compound	space group	functional	electron effective mass [m_0]
AlSc₂Li₃S₆	#12	DFT (r2SCAN)	0.69
Zr₄EuLa₃O₁₄	#166	DFT (r2SCAN)	19.00
Fe₂Ag₂Sr₃O₅Se₂	#139	DFT (r2SCAN)	23.00
K₂FeC₂O₆	#12	r2SCAN+U	6.20
AuSbSe	#15	r2SCAN+rVV10	0.23
Li₂GeSeS₂	#36	DFT (r2SCAN)	0.80
SnTl₃Rb₃O₈	#166	DFT (r2SCAN)	0.34
CuLuO₃	#62	DFT (r2SCAN)	1.40
SmNdGeBr₂	#156	r2SCAN+rVV10	0.29
MnCaRb₂I₆	#148	r2SCAN+U+rVV10	3.90
IrLaNa₂H₈	#164	DFT (r2SCAN)	0.92
NbEuNaKO₅	#129	DFT (r2SCAN)	13.00
RbK3Au2Sb2	Pm	r2SCAN+rVV10	0.36
C7H6FNO	P21/c	r2SCAN+rVV10	2.80
CrTa₃P₆O₂₄	#146	r2SCAN+U	5.40
PuMnAc₂S₆	#148	DFT (r2SCAN)	5.70